Simulation summary

We ran r²SCAN+rVV10 on a sheet of tantalum disulphide (TaS2) (R-3m) (1-layer slab) and found that its density of states within about 0.2 eV of the Fermi level is 0.519 states/eV per atom.

When a (010) slab of CoFe2 intermetallic (Cmmm) (17.6 Å slab) is calculated with DFT (LDA) (remark: doubtful), the density of states within about 0.2 eV of the Fermi level is 0.696 states/eV per atom and the spin polarisation near the Fermi level is -23.98 %.

When the L12 Fe3Ni (111) surface (6.1 Å slab) is calculated with DFT-PBEsol, the density of states within about 0.2 eV of the Fermi level is 1.152 states/eV per atom, the spin polarisation near the Fermi level is -56.97 % and the largest spin moment on one atom is 2.612 μB.

When a (11-20) slab of AgAl intermetallic (P-6m2) (8.9 Å slab) is calculated with DFT (LDA) (remark: doubtful), the density of states within about 0.2 eV of the Fermi level is 0.429 states/eV per atom.

We ran PBE+D3(BJ) on a (110) slab of sodium lithium oxide (NaLiO4) (P2/m) (7.6 Å slab) and found that its density of states within about 0.2 eV of the Fermi level is 0.970 states/eV per atom.

We ran DFT-r2SCAN on the (11-20) surface of In2PSb (R-3m) (8.0 Å film) and found that its density of states within about 0.2 eV of the Fermi level is 0.392 states/eV per atom.

When the L10 iron platinum (110) surface (11.4 Å slab) is calculated with DFT (LDA), the density of states within about 0.2 eV of the Fermi level is 0.931 states/eV per atom and the largest spin moment on one atom is 2.968 μB.

We ran DFT (LDA) on the Ge2 Si4 W3 (100) surface (C2/m) (11.8 Å slab) and found that its density of states within about 0.2 eV of the Fermi level is 0.418 states/eV per atom.

We ran DFT-PBE on the (110) surface of CsCl-type LiAg (Pm-3m) (8.8 Å film) (remark: doubtful) and found that its density of states within about 0.2 eV of the Fermi level is 0.321 states/eV per atom.

We ran r²SCAN+SOC on a (001) slab of ThPd intermetallic (Pnma) (11.6 Å slab) and found that its density of states within about 0.2 eV of the Fermi level is 1.007 states/eV per atom.

We ran DFT-PBE on the Co1 O1 Pt1 Se1 (11-20) surface (R3m) (6.1 Å slab) and found that its density of states within about 0.2 eV of the Fermi level is 0.530 states/eV per atom.

When Mg3Cu5 intermetallic (Amm2) is calculated with DFT-PBEsol (remark: doubtful: the k-mesh, or the interpolation on it, may be too coarse), the density of states within about 0.2 eV of the Fermi level is 0.302 states/eV per atom.

When C1 Hf3 N2 (Immm) is calculated with DFT-PBEsol, the density of states within about 0.2 eV of the Fermi level is 0.256 states/eV per atom.

When CuAl intermetallic (R-3m) is calculated with DFT-PBEsol, the density of states within about 0.2 eV of the Fermi level is 0.311 states/eV per atom and the mean Fermi velocity is 9.483 10⁵ m/s.

When a (100) slab of tungsten molybdenum silicide (WMoSi4) (C2/m) (11.7 Å slab) is calculated with DFT-PBE, the density of states within about 0.2 eV of the Fermi level is 0.357 states/eV per atom.

When a (110) film of FeCo (about 10 Å thick, with Mn for the outermost Co) is calculated with WC, the density of states within about 0.2 eV of the Fermi level is 0.949 states/eV per atom, the spin polarisation near the Fermi level is -22.34 % and the largest spin moment on one atom is 2.836 μB.

We ran DFT-PBEsol on a (010) slab of NiAuSn8 intermetallic (C222) (11.4 Å slab) (remark: doubtful) and found that its density of states within about 0.2 eV of the Fermi level is 0.456 states/eV per atom.

We ran BLYP on FeB-type titanium monosilicide and found that its density of states within about 0.2 eV of the Fermi level is 0.356 states/eV per atom.

When the (001) surface of rock-salt TiN (Fm-3m) (19.1 Å film) is calculated with WC, the density of states within about 0.2 eV of the Fermi level is 0.411 states/eV per atom.

When a (11-20) slab of Ag2PdSn intermetallic (P3m1) (6.1 Å slab) is calculated with DFT-r2SCAN (remark: doubtful), the density of states within about 0.2 eV of the Fermi level is 0.446 states/eV per atom.

When the WC-type vanadium(III) nitride (11-20) surface (4.1 Å slab) is calculated with DFT-PBEsol, the density of states within about 0.2 eV of the Fermi level is 1.074 states/eV per atom.

When NbGa3 intermetallic (I4/mmm) is calculated with DFT-PBE, the density of states within about 0.2 eV of the Fermi level is 0.162 states/eV per atom.

We ran DFT-PBEsol on a sheet of 1T-niobium(IV) sulfide (P-3m1) (N = 3 layers) and found that its density of states within about 0.2 eV of the Fermi level is 0.573 states/eV per atom.

We ran DFT-PBE on the CsCl-type HfRu (110) surface (6.9 Å slab) and found that its density of states within about 0.2 eV of the Fermi level is 0.672 states/eV per atom.

When a (10-10) film of NiZnSn2 intermetallic (~7 Å thick) is calculated with DFT-PBE, the density of states within about 0.2 eV of the Fermi level is 0.559 states/eV per atom.

We ran DFT (LDA) on a sheet of palladium tantalum niobium selenide (PdTaNbSe6) (Cm) (1-layer slab) and found that its density of states within about 0.2 eV of the Fermi level is 0.157 states/eV per atom.

We ran DFT-PBEsol on Pt2Sn3 intermetallic (P63/mmc) and found that its density of states within about 0.2 eV of the Fermi level is 0.326 states/eV per atom.

When a (11-20) slab of FeCoNi intermetallic (P3m1) (3.8 Å slab) is calculated with DFT-PBE, the density of states within about 0.2 eV of the Fermi level is 1.286 states/eV per atom, the spin polarisation near the Fermi level is -73.72 % and the largest spin moment on one atom is 2.895 μB.

We ran PBEsol+D3(BJ) on a sheet of lanthanum diiodide (LaI2) (I4/mmm) (N = 3 layers) and found that its density of states within about 0.2 eV of the Fermi level is 0.391 states/eV per atom.

When the Fe2P-type Pt2Ge (10-10) surface (11.8 Å slab) is calculated with DFT-PBE, the density of states within about 0.2 eV of the Fermi level is 0.311 states/eV per atom.

We ran LDA (VWN) on a (111) slab of wolfram (W) (Im-3m) (14.6 Å slab) and found that its density of states within about 0.2 eV of the Fermi level is 0.447 states/eV per atom.

We ran DFT-PBE on a (101) slab of hafnium tungsten oxide (HfWO4) (P4/mmm) (5.7 Å slab) and found that its density of states within about 0.2 eV of the Fermi level is 0.685 states/eV per atom.